DFT results

one-shot HSE06 on r2SCAN+rVV10 orbitals and geometries gives a vacuum-separated HfO2 (011) slab containing 12 cation planes and constructed from the non-centrosymmetric orthorhombic structure (space group Pca2_1) (polar axis c, with 1 × (F⁻ added on the positive face and O replaced by F on the negative face) per 37 Å² cell) (remark: not checked against measurements; the k-mesh can miss a band edge) an ionisation energy of the positively polarised face of 8.96 eV, an ionization potential (IP) of the negative polar face of 6.70 eV, an Eea (positively polarised face) of 3.70 eV, an electron affinity of the negative polar surface of 1.43 eV and a calculated bandgap (counting any surface states) of 5.3 eV.

optB88-vdW on rev-vdW-DF2 geometries gives an ordered monolayer of the thiol C2H6S (R-SH → RS* + ½ H2, R = ethyl) on clean W(110) (3.54 molecules per nm², 1 per cell) (remark: not checked against measurements; noisy by about 0.05 eV) a substrate workfunction (WF) before SAM deposition of 5.05 eV.

r2SCAN ΔSCF gives an O atom (neighbours Zn at 2.02 Å (which has 4 O), Zn at 2.04 Å (4 O), In at 2.13 Å (5 O), In at 2.57 Å (6 O), In at 2.62 Å (5 O); 1.77 Å from the defect) at an O vacancy (charge +2; the missing O was bonded to 3 In and 1 Zn; nearest metals In at 2.0 Å, In at 2.2 Å, In at 2.6 Å, Zn at 2.8 Å and Zn at 2.9 Å) in amorphous ternary oxide containing indium and zinc in a mole ratio of 1 to 3 (remark: not checked against measurements; a learned potential made the glass; includes a lasting rearrangement of the glass; without the cell's charged background, about 0.2 eV higher per unit of positive charge) an O 1s core-level binding energy shift relative to the O average in the defect-free film of -0.06 eV.

ωB97X-D3(BJ) predicts that gaseous RuOF4⁻ (doublet, anion of: tetrafluorooxoruthenium) (remark: a ground state's spin is unsure) has a ∠(F–Ru–O)_max of 116 °.